DFT results

[DFT (PBE)] ordered AlTe0.5Se0.5, As substituting for Te (site 3 of 3) in a sheet, with 11.1% arsenic: total spin moment per cell = 1 Bohr magnetons, maximum spin magnetic moment on a single atom = 0.213 Bohr magnetons
[LAK] TiIrO4 (P-421m), neutral Ir vacancy, 24-atom host supercell, chemical potentials taken from the elemental phases (remark: doubtful: it includes the strain energy of another functional's geometry): formation enthalpy = 4.76 eV
[DFT (PBE)] A15 Cr3Si: formation energy from the elements = -0.34 eV/atom; vs observed: formation enthalpy -30 kcal/mol (298 K)
[MS2] hcp Zn: computed bandgap energy = 0.00 eV; vs observed: band gap 0 eV (a metal, no gap)
[DFT-LDA] VN (F-43m), (110)-oriented surface, t_film = 7.7 Å: average distance from each atom to its closest neighbor = 1.825 angstrom, slab thickness d between the centres of the outermost atoms = 6.505 angstrom, minimum interatomic distance = 1.785 angstrom
[DFT-LDA] Hf2Al3 (Fdd2), (100) surface, 9.5 Å film: work function φ = 4.15 eV
[r2SCAN meta-GGA] W12TaMo (P-1): volume per atom = 16.0 Å^3/atom
[PBEsol+D3] B1 RbH, neutral H vacancy, calculated in a cell of 32 atoms: total spin moment per cell = 1 Bohr magnetons, maximum spin magnetic moment on a single atom = 0.130 Bohr magnetons
[HSE06@PBE] ZrSiN2F2, (010)-cut slab, ~7 Å thick, indexed on the ordered crystal's axes, outermost F replaced by Br: electron affinity χ = 2.34 eV
[DFT (PBE)] Ti2Ga, (10-10)-cut slab, ≈8-Å-thick layer: work function φ = 3.87 eV
[DFT (PBE)] ordered Ge0.5Sn0.5S0.5Te0.5 (R3m), (11-20)-oriented surface, t_film = 6.3 Å: electron affinity χ = 4.15 eV
[DFT (PBEsol)] Mn3Pt (P63/mmc), (0001)-oriented surface, t_film = 7.9 Å (remark: doubtful): total density of states (TDOS) at EF = 0.519 states/eV per atom
[HSE06 hybrid DFT] GeSi11 (P3m1), neutral interstitial H, calculated in a cell of 48 atoms (remark: doubtful: a missing or small moment may come from starting with too little spin, or none): computed largest gap near EF = 0.521 eV, computed HOMO-LUMO energy gap ΔEHL = 0.000 eV, total spin moment per cell = 0.000 Bohr magnetons, maximum spin magnetic moment on a single atom = 0.000 Bohr magnetons
[DFT (PBE)] ordered W0.5Mo0.5N (P3m1), (11-20)-oriented surface, t_film = 5.8 Å: electron affinity χ = 4.03 eV
[DFT (PBE)] YGa2 (P6/mmm): density of electronic states g(E) within roughly 0.2 eV on either side of the Fermi level = 0.429 states/eV per atom, Fermi velocity averaged over the Fermi surface = 6.285 10⁵ m/s
[r2SCAN meta-GGA] rosiaite-type CaSb2O6, N substituting for O, with 4.17% nitrogen: lattice constant a = 5.269 angstrom, lattice parameter c = 5.036 angstrom, mean dopant–neighbour distance over the 2 closest atoms = 2.067 angstrom, volumetric strain based on volume per atom = 0.561 %